Computed values

With r2SCAN with spin–orbit coupling, we obtain for holes in In3AsSe3 (Pmn21) (remark: The undoped crystal's own electrons and holes change the coefficient by 10 μV/K or more up to 10¹⁸ per cm³ at 600 K and up to 10¹⁹ at 900 K, and the second set's often at heavier doping and lower temperature too. Those values, of which some even have their sign reversed, hang on the gap, and on giving electrons and holes the same relaxation time. r2SCAN usually makes a gap too narrow. HSE06 gives these bands a gap of 1.01 eV) a thermoelectric power at 600 K and a carrier density of 1e+18 cm⁻³ of 515 μV/K, a thermoelectric power at 600 K and a carrier density of 1e+19 cm⁻³ of 430 μV/K, a thermoelectric power at 600 K and a carrier density of 1e+20 cm⁻³ of 235 μV/K and a thermoelectric power at 600 K and a carrier density of 1e+21 cm⁻³ of 67 μV/K.

With r2SCAN+U+rVV10, we obtain for TlMnCl₃ (No. 62) a mean onsite force constant of the thallium atoms of 28 N/m, a mean onsite force constant of the manganese atoms of 86 N/m and a mean onsite force constant of the chlorine atoms of 57 N/m.

With r2SCAN meta-GGA, we obtain for BiMg₂InO₆ (No. 146) an ε(0) of 12.

With r2SCAN with spin–orbit coupling, we obtain for conduction electrons in beta-LiGaO₂ a thermoelectric power at 600 K and a carrier density of 1e+18 cm⁻³ of -471 μV/K, a thermoelectric power at 600 K and a carrier density of 1e+19 cm⁻³ of -276 μV/K and a thermoelectric power at 600 K and a carrier density of 1e+20 cm⁻³ of -109 μV/K.